According to r2SCAN, cubic SnRhNiY [No. 216] has a unscreened plasma energy of free electrons of 3.23 eV, a least unscreened plasma energy over polarisations of 3.00 eV, a lowest plasmon of 14.17 eV, a sunlight absorbed by an opaque piece of 46 %, a daylight through a 10 nm film of 29 % and a mean interband ε2 from 800 to 2500 nm of 28. At the r2SCAN level, tetragonal Zn$_2$Co$_6$CN [No. 123] shows a unscreened plasma energy of free electrons of 3.38 eV, a least unscreened plasma energy over polarisations of 3.17 eV, a lowest plasmon of 16.25 eV, a plasmonic quality −ε1/ε2 at 633 nm of 0.10, a sunlight absorbed by an opaque piece of 47 % and a daylight through a 10 nm film of 28 %. According to r2SCAN, rhombohedral NbZr$_3$N$_4$ [No. 166] has a unscreened plasma energy of free electrons of 7.50 eV, a least unscreened plasma energy over polarisations of 6.53 eV, a lowest plasmon of 3.45 eV, a width of clear window above plasmon of 0.00 eV, a plasmonic quality −ε1/ε2 at 633 nm of 4.9 and a sunlight absorbed by an opaque piece of 14 %. At the r2SCAN level, tetragonal Pt$_4$ZrCa$_2$Ge$_3$ [No. 115] shows a unscreened plasma energy of free electrons of 3.06 eV, a least unscreened plasma energy over polarisations of 2.76 eV, a lowest plasmon of 14.81 eV, a sunlight absorbed by an opaque piece of 49 %, a daylight through a 10 nm film of 30 % and a width of hyperbolic range of 0.00 eV.